CrFeNi2B4 (Pmm2), (110) facet; r2SCAN meta-GGA; surface energy 2.31 J m⁻²
ordered Ta0.5Nb0.5C (P6_3/mmc), (10-12) facet; r2SCAN meta-GGA; surface energy 2.35 J m⁻²
Cs2BeGeTe4 (Fddd), (012) facet; r2SCAN+rVV10; surface energy 0.20 J m⁻²
GeTe (Pnma), (011) surface; r2SCAN+D4; surface energy 0.30 J m⁻²
Hg2PoSe (I-42d), (110) facet; r2SCAN+rVV10; surface energy 0.26 J m⁻²
RuSe2 (Pa-3), (201) facet; r2SCAN meta-GGA; surface energy 1.36 J m⁻²
ordered Cd0.5Zn0.5Sb2 (F222), (110) facet; r2SCAN+rVV10; surface energy 0.53 J m⁻²
L10 CoNi, (100) facet; r2SCAN meta-GGA; surface energy 2.66 J m⁻²
Ca3LaHfTaO9 (P2_1/c), (10-3) facet; r2SCAN meta-GGA; surface energy 1.23 J m⁻²
MnS (P6_3/mmc), (10-10) facet; r2SCAN+U; surface energy 0.73 J m⁻²
(NO)(PF6) (P1), (1-10) facet; r2SCAN+rVV10; surface energy 0.18 J m⁻²
γ-GeSe (P6_3mc), (10-10) facet; r2SCAN+rVV10; surface energy 0.41 J m⁻²
Cu3Al (C2/m), (001) facet; r2SCAN meta-GGA; surface energy 1.64 J m⁻²
L10 NiPt, (100) facet; r2SCAN meta-GGA; surface energy 2.22 J m⁻²
Mg4V6N12Te (I-43m), (111) facet; r2SCAN meta-GGA (remark: may be polar); surface energy 1.56 J m⁻²
Fe7Ga5Al19 (R3), (11-23) facet, no spin; r2SCAN meta-GGA (remark: perhaps lowered by a distortion); surface energy 1.62 J m⁻²
ordered ScGa0.5Al0.5 (Fm-3m), (311) facet; r2SCAN+rVV10; surface energy 1.63 J m⁻²
La2HfO2N2 (Pbam), (101) facet; r2SCAN meta-GGA; surface energy 0.79 J m⁻²
Bi8Zr3Ti5O28 (P1), (010) facet; r2SCAN meta-GGA; surface energy 0.81 J m⁻²
Cd4In8Sn4AsP15 (Cm), (32-1) surface; r2SCAN+rVV10; surface energy 0.84 J m⁻²
TaSe3 (P2_1/m), (10-2) facet; r2SCAN+rVV10; surface energy 0.28 J m⁻²
PbLa2Te4 (I-42d), (100) facet, another cut; r2SCAN+rVV10 (remark: may be polar); surface energy 0.63 J m⁻²
ordered Cs2Te1.5S1.5 (P1), (1-10) facet; r2SCAN+rVV10; surface energy 0.26 J m⁻²
SbTe4 (C2/m), (112) surface; r2SCAN+rVV10; surface energy 0.32 J m⁻²